Formula  Case  Method  Remark  Ionisation energy (face near the dopants) [eV]  Ionisation energy (far face) [eV]  Electron affinity (face near the dopants) [eV]  Electron affinity (far face) [eV]  Calculated band gap (counting any surface states) [eV]
Pca2_1 ZrO<sub>2</sub> (100) slab in vacuum (6 cation layers)  1×2 surface supercell, polar axis c, bare, 1 Hf on the Zr sublattice per 51 Å² cell, dopants in the outermost cation layer  one-shot HSE06 on r2SCAN+rVV10 orbitals and geometries  not checked against measurements; the doped film is only metastable; the k-mesh can miss a band edge  8.33  8.28  3.17  3.12  5.16